At the r2SCAN+rVV10 level, tetragonal AuCuBr₄ (P4₂/m, no. 84) shows an atomic volume of 29 Å³/atom. At the hybrid DFT (HSE06) level, monoclinic NaSb₂ (C2/m, no. 12) shows a magnetic moment of 0.0 μB/atom. According to DFT (PBE), tetragonal TiMnO₄ (I4₁md, no. 109) has a maximum local magnetic moment of 2.30 μB, a saturation magnetic polarisation Js of 0.00 T and a lowest energy among non-FM spin configurations, referenced to FM of -25 meV per magnetic atom. According to DFT (r2SCAN), orthorhombic PtNiY₂ (Pmc2₁, no. 26) has a shear modulus G of 26 GPa and an elastic modulus of 72 GPa. At the DFT (r2SCAN) level, orthorhombic V₃SiC (Cmcm, no. 63) shows a formation energy of -0.6 eV per atom. At the DFT (PBE) level, trigonal potassium tellurate(IV) (K₂TeO₃) (P3̄, no. 147) shows a magnetic moment of 0.0 μB/atom. According to DFT (r2SCAN), hexagonal AlCoTh (P6̄2m, no. 189) has a mass density of 9.37 g/cm³, a signed distance to the hull of all other phases (positive above) of 11 meV/atom, an E_coh of 5.17 eV per atom and a density of states at the Fermi level of 0.65 per eV per atom. At the DFT (r2SCAN) level, orthorhombic SnPt₂La₂ (Cmmm, no. 65) shows a magnetic moment of 0.0 μB/atom.